1. BaSnF6(11-20) [R-3]/LaCuO2(01-12) [R-3m] interface: r2SCAN+rVV10 with HSE06 band edges valence band step from LaCuO2 to BaSnF6 -5.46 eV, conduction band step from LaCuO2 to BaSnF6 -1.52 eV
2. ScAl7O12 [#148]: DFT (r2SCAN) magnetic moment 0.00 μB/atom
3. Ba5Ta4O15(0001) [P-3m1]/AlAsO4(0001) [P3121] junction: r2SCAN+rVV10 ideal work of separation 1.58 J/m², minimum distance across the interface d_min 1.76 angstrom, interface dipole Δ -2.53 eV
4. Ti6Ga3C2 [#193]: DFT (r2SCAN) volume 14.7 Å³ per atom
5. MgF2(100) [P42/mnm]/CsF(100) [Fm-3m] junction: r2SCAN+rVV10 ideal work of separation 0.417 J/m², minimum distance across the interface d_min 1.92 angstrom, interface dipole Δ 2.53 eV
6. monolayer ZrSe2 on VS2: r2SCAN+rVV10 energy per unit area to separate the interface into unrelaxed slabs 0.278 J/m², equilibrium interlayer distance d_eq 3.29 angstrom, work function Φ of the contact 5.68 eV, change in vacuum level upon adsorption of the 2D material -0.113 eV
7. Pnma BaCl2(001) on Pnma SrCaGe(001), fit 2: r2SCAN+rVV10 with HSE06 band edges valence band step from SrCaGe to BaCl2 -4.72 eV, conduction band step from SrCaGe to BaCl2 0.675 eV
8. Fm-3m Au(111) on Pm-3m LaPd3(111): r2SCAN+rVV10 ideal work of separation 2.78 J/m², minimum distance across the interface d_min 2.82 angstrom, contact potential V_c 1.48 eV